Simulation summary

HSE06 predicts that In3Ga2N4As (space group R3m) (+1.5% uniaxial strain along [0001]) has a density of states within about 0.2 eV of the Fermi energy of 0.050 states/eV per atom, a strain energy Es of 2.096 meV/atom and an axial stress under uniaxial loading (tensile positive) of 3.000 GPa.
PBEsol+SOC gives Ce2O2S (space group P-3m1) a density of states within about 0.2 eV of the Fermi energy of 2.094 states/eV per atom, a maximum local spin moment of 0.802 μB and a largest single-atom μ_orb (magnitude) of 0.659 μB.
r²SCAN predicts that Ta2NbN3 (space group Amm2) has a density of states within about 0.2 eV of the Fermi energy of 0.034 states/eV per atom.
LDA gives CuSc2O (space group R3m) (+3% biaxial strain in the (0001) plane) a density of states within about 0.2 eV of the Fermi energy of 0.717 states/eV per atom, a mean Fermi speed of 2.456 10⁵ m/s, a strain energy Es of 13.94 meV/atom and an average in-plane normal stress (+ tensile, − compressive) of 5.436 GPa.
r²SCAN gives W7Ir (space group Pm-3) (remark: doubtful) a density of states within about 0.2 eV of the Fermi energy of 0.619 states/eV per atom.
SOGGA predicts that Nb2Al3 (space group Fdd2) has a density of states within about 0.2 eV of the Fermi energy of 0.591 states/eV per atom.
r²SCAN+SOC gives LaHfGe (space group P4/nmm) a density of states within about 0.2 eV of the Fermi energy of 1.122 states/eV per atom.
PBEsol gives Ti2CuAl3 (space group R-3m) (+2.25% biaxial strain in the (11-20) plane) a density of states within about 0.2 eV of the Fermi energy of 0.938 states/eV per atom, a spin polarization P close to the Fermi level of -7.37 %, a maximum local spin moment of 0.208 μB, a strain energy Es of 13.32 meV/atom and an average in-plane normal stress (+ tensile, − compressive) of 6.144 GPa.
PBEsol+U predicts that SrAg3Ga (space group I4mm) has a density of states within about 0.2 eV of the Fermi energy of 0.468 states/eV per atom.
r²SCAN predicts that Sc3Te2Se (space group P-3m1) has a density of states within about 0.2 eV of the Fermi energy of 0.780 states/eV per atom.
HSE06 predicts that LaRh2B2C (space group I4/mmm) has a density of states within about 0.2 eV of the Fermi energy of 0.245 states/eV per atom.
PBEsol gives VC2 (space group P6/mmm) (on the lattice of VB2) a density of states within about 0.2 eV of the Fermi energy of 0.653 states/eV per atom, a mean Fermi speed of 5.489 10⁵ m/s and a maximum local spin moment of 0.000 μB.
LDA predicts that HfSeTe (space group P-3m1) has a density of states within about 0.2 eV of the Fermi energy of 0.271 states/eV per atom.
v2-sregTM gives LaZrSi3 (space group P63/mmc) (on the lattice of LaTaSi3) a density of states within about 0.2 eV of the Fermi energy of 0.244 states/eV per atom.
HSE06 predicts that InSn (space group P4/mmm) has a density of states within about 0.2 eV of the Fermi energy of 0.439 states/eV per atom and a mean Fermi speed of 12.19 10⁵ m/s.
HSE06 gives BaLaZn2Si2 (space group P-3m1) (-1% biaxial strain in the (0001) plane) a density of states within about 0.2 eV of the Fermi energy of 0.454 states/eV per atom, a strain energy Es of 2.260 meV/atom and an average in-plane normal stress (+ tensile, − compressive) of -1.554 GPa.
rMS-RPBEl gives Zr4RhCu (space group Cmmm) a density of states within about 0.2 eV of the Fermi energy of 0.567 states/eV per atom.
SCAN gives MgSc2CSb (space group P4/mmm) a density of states within about 0.2 eV of the Fermi energy of 0.369 states/eV per atom.
r²SCAN gives V6WPt (space group I4/mmm) a density of states within about 0.2 eV of the Fermi energy of 0.644 states/eV per atom.
r²SCAN+SOC gives Sc2NS (space group R3m) a density of states within about 0.2 eV of the Fermi energy of 0.452 states/eV per atom and a mean Fermi speed of 3.448 10⁵ m/s.
r²SCAN gives ZrGaAl (space group P4/nmm) a density of states within about 0.2 eV of the Fermi energy of 0.388 states/eV per atom, a Drude plasma energy ħω_p averaged over directions of 3.595 eV, an in-plane Drude plasma frequency of 3.423 eV, a free-carrier plasma energy in the c direction of 3.918 eV, a mean ρ0 × λ over crystal directions of 18.52 10⁻¹⁶ Ω m² and an in-plane ρλ product of 20.07 10⁻¹⁶ Ω m².
AM05 predicts that Ti3Mo3Ge2Si (space group P-62m) has a density of states within about 0.2 eV of the Fermi energy of 0.817 states/eV per atom.
mBEEF predicts that Sr4ZnIn (space group P4/mmm) (+1.2% uniaxial strain along [001]) has a density of states within about 0.2 eV of the Fermi energy of 0.801 states/eV per atom.
r²SCAN gives La2SnN (space group R-3m) (on the lattice of Y2SnN) a density of states within about 0.2 eV of the Fermi energy of 0.472 states/eV per atom, a mean Fermi speed of 4.261 10⁵ m/s, a Drude plasma energy ħω_p averaged over directions of 3.581 eV, an in-plane Drude plasma frequency of 4.046 eV, a mean ρ0 × λ over crystal directions of 19.72 10⁻¹⁶ Ω m² and an in-plane ρλ product of 16.33 10⁻¹⁶ Ω m².